First-principles data

## t-Hf0.5Zr0.5O2 (100) slab in vacuum (P42/nmc, 8 cation layers), orientation given in the axes of a 3.6 × 3.6 × 5.2 Å cell, Hf planes alternating with Zr planes, 3 NH3 per surface, in-plane cell area 37 Å²
PBEsol on r2SCAN+rVV10 geometries results
remark: not checked against measurements; some molecules are loosely bound and turn easily; sensitive to the arrangement of H
magnitude of the vacuum-level step across the film: 0.00 eV

## free-standing GeO2 in the rutile structure (P42/mnm, (001) slab, thickness = 10 cation layers), (2×2) surface cell of 78 Å², 8 H2O adsorbed per side
r2SCAN on r2SCAN+rVV10 geometries results
remark: not checked against measurements; sensitive to the arrangement of H
magnitude of the vacuum-level step across the film: 0.00 eV

## free-standing TiO2(001) (α-PbO2-type parent phase, Pbcn, No. 60, thickness of 6 cation layers), indexed with a = 4.5 Å, b = 5.5 Å, c = 4.9 Å, (2×1) slab, each surface with 3 adsorbed H2O per 50 Å²
r2SCAN on r2SCAN+rVV10 geometries results
remark: not checked against measurements; sensitive to the arrangement of H
magnitude of the vacuum-level step across the film: 0.00 eV

## antipolar Pbca ZrO2 (201) slab in vacuum (8 cation layers), H2O adsorbed on both surfaces at 6 per 75 Å² each, indexed to lattice parameters 10.1, 5.3 and 5.1 Å
r2SCAN+rVV10 results
remark: not checked against measurements; some molecules are loosely bound and turn easily; sensitive to the arrangement of H
magnitude of the vacuum-level step across the film: 0.00 eV
IP − IP_bare (each from the bulk valence band edge and averaged over both faces): 0.71 eV

## unsupported (100) film of bct (P42/mnm) ZnO, 6 cation layers thick, indexed with a = 5.5 Å, b = 5.5 Å, c = 3.3 Å, (2×1) slab, each surface with 4 adsorbed H2O per 36 Å²
PBEsol on r2SCAN+rVV10 geometries results
remark: not checked against measurements; some molecules are loosely bound and turn easily; sensitive to the arrangement of H
magnitude of the vacuum-level step across the film: 0.00 eV

## unsupported 5-cation-layer slab model of the (111) surface of cubic fluorite CeO2 (Fm-3m), 51 Å² surface cell, 3 HCl added to each of the top and bottom faces
PBEsol on r2SCAN+rVV10 geometries results
remark: not checked against measurements; sensitive to the arrangement of H
magnitude of the vacuum-level step across the film: 0.00 eV